{"compound": "iridium", "space_group": "#225", "system": "(111) cleavage through a layer of interstitial N, N areal density 3.91 nm⁻², i.e. 1 per 4 in-plane primitive cells, uncharged cell, interlayer spacing 2.22 Å at the cut", "method": "PBEsol on rescaled r²SCAN geometries", "remark": "not checked against measurements", "change in rigid work of separation per N atom relative to the pure crystal [eV]": -2.02, "ideal cleavage strength (rigid separation, estimated at the opening where the r2SCAN stress peaks) [GPa]": 39.9, "estimated change in peak cohesive stress (σ_max − σ_max,pure)/σ_max,pure at the r2SCAN peak-traction opening [%]": -10.9}